A tin-for-hafnium substitution complexed with a niobium-for-hafnium substitution in m-hafnium oxide (charge +1, atom: Sn with 7 O at 2.02 to 2.52 Å, part of the defect) was studied in HSE06 ΔSCF on r2SCAN geometries (remark: such values missed their lab check, which had only other elements), where its Sn 3d core-level shift with respect to Sn_Hf in the 0 charge state equals 0.18 eV. Be on Ga's site next to Sn on Ga's site in beta-Ga2O3 (C2/m) (charge 0, on the Ga site with 4 O at 1.84 to 1.87 Å and the Ga site with 6 O at 1.94 to 2.08 Å, atom: Sn with 6 O at 2.02 to 2.12 Å, part of the defect) was studied in PBEsol ΔSCF on r2SCAN geometries (remark: such values missed their lab check, which had only other elements), where its Sn 3d core-level shift with respect to Sn_Ga in the +1 charge state equals -0.41 eV. A substitutional tin atom complexed with a substitutional aluminum atom in carbon (C) (Fd-3m) (charge +1, atom: Sn with 6 C at 1.95 to 2.37 Å and 1 Al at 2.30 Å, part of the defect) was studied in PBEsol ΔSCF on r2SCAN geometries (remark: such values missed their lab check, which had only other elements; one k-point can split like atoms by about 0.3 eV), where its Sn 3d core-level shift with respect to Sn_C in the 0 charge state equals 1.08 eV. Within HSE06 ΔSCF on r2SCAN geometries, hydrogen in an interstitial position complexed with an oxygen vacancy in alpha-tin monoxide (charge +1, atom: Sn with 3 O at 2.16 to 2.20 Å, 2.3 Å from the defect) (remark: such values missed their lab check, which had only other elements; the H fills the vacancy) is found to have a Sn 3d core-level shift relative to the perfect crystal of 0.21 eV.